Task: estimate the DFT-r2SCAN result for an In atom (bonded to 6 O; 3.86 Å from the defect) at an O vacancy holding one H (charge +1; as H on metal; the missing O was bonded to 3 In; nearest metals In at 2.1 Å, In at 2.1 Å, In at 2.6 Å, In at 3.3 Å and Zn at 3.5 Å) in amorphous In-Ga-Zn oxide (In:Ga:Zn = 2:1:2) (remark: such values missed their lab check, which had only other elements; a learned potential made the glass).
Answer: quadrupole coupling C_Q of ¹¹⁵In -299 MHz and field-gradient asymmetry η 0.70

Q: What does rev-vdW-DF2//r²SCAN+rVV10 give for the reaction O-H* + Hf(OiPr)4 → O-Hf(OiPr)3* + iPrOH (Hf(OiPr)4 = tetraisopropoxohafnium) at a full inhibitor layer of (dimethylamino)trimethylsilane (bound by SiMe3(NMe2) + H* → SiC3H9* + C2H7N; 2.8 per nm²), less one molecule per cell, on amorphous SiO2 with 4.1 OH/nm² (1.45 nm² supercell) (remark: not checked against measurements; from a constrained structure, not a true saddle; one patch of a glass that a learned potential made; the slab has a lower form)?
A: The transition-state energy (relative to the separated reactants) is -0.48 eV and the shift of the transition-state energy by the inhibitor (inhibited less uninhibited surface, each at its best site) is 0.69 eV.

Task: estimate the DD-PBE0 on HSE06 geometries result for Ti_{Hf} in monoclinic hafnium(IV) oxide (charge +1, spin 1/2, about C1 symmetry, nucleus: O with 3 Hf at 2.03 to 2.18 Å, 2.76 Å from the atom with the most spin).
Answer: isotropic ¹⁷O hyperfine coupling a -6.91 MHz, axial ¹⁷O hyperfine coupling b (A∥ = a + 2b) -7.29 MHz and net spin on the atom (in its Voronoi cell) 0.041 electrons

Q: What does transition-state theory on ωB97M-V//r²SCAN+rVV10 give for tetrakis(dimethylamido)hafnium adsorbed on a full inhibitor layer of butanethiol (bound by BuSH + OH* → C4H9S* + H2O; 3.0 per nm²) on m-ZrO2(-111) hydroxylated with 4.5 bridging OH nm⁻² (cell footprint 1.33 nm², gas pressure set to 10 Pa) (remark: not checked against measurements; with estimated vibrations)?
A: The log10 of the equilibrium fractional coverage by the intact molecule, ignoring reactions (250 °C) is -4.8.

Task: estimate the RPBE-D3//r²SCAN+rVV10 result for C2H2 adsorbed on Si(100)-(2×1), with one Cl on each dimer atom (coverage 0.85 per nm², reacted: C2H2Cl (with Cl from the surface, on Si)) (remark: not checked against measurements; other products may be lower).
Answer: reactive adsorption energy from the gas (negative if exothermic) -0.78 eV

Q: What does ωB97X-D3(BJ) give for the gas-phase reaction Ru(C6H6) + Si(OH)3(Si(OH)3) → Ru(Si(OH)3)2(C6H6) (second reactant: a molecular model of an oxygen vacancy, which is an Si-Si bond; surface modeled: silica) (remark: the new group bends back onto the metal, which a surface may not allow)?
A: The Si-Si distance (broken bond, in the product) is 2.97 Å, the Si-Si Mayer bond order (broken bond, in the product) is 0.16, the Ru-Si distance (shorter new bond in the product) is 2.23 Å, the Ru-Si Mayer bond order (shorter new bond in the product) is 0.94, the Ru-Si distance (longer new bond in the product) is 2.31 Å and the Ru-Si Mayer bond order (longer new bond in the product) is 0.90.

Q: What does DFT-r2SCAN give for Na_Cd at the (111) CTB in cubic CdTe (cadmium(II) telluride) (No. 216) (rotational twin, charge state -1) (remark: not checked against measurements)?
A: The segregation energy (on the site nearest the fault plane, negative if bound, from the side of the polar fault on which the guest's energy is lower) is -0.010 eV.

Task: estimate the ωB97M-V//PBE0-D3(BJ) result for the gas-phase reaction SeMe(OiPr) → SeMe + OiPr (remark: not checked against measurements).
Answer: bond dissociation enthalpy at 298 K 222.6 kJ/mol, Gibbs energy of reaction at 298 K and 1 bar 173 kJ/mol, Gibbs energy of reaction at 500 K and 1 bar 138 kJ/mol and Gibbs energy of reaction at 700 K and 1 bar 103 kJ/mol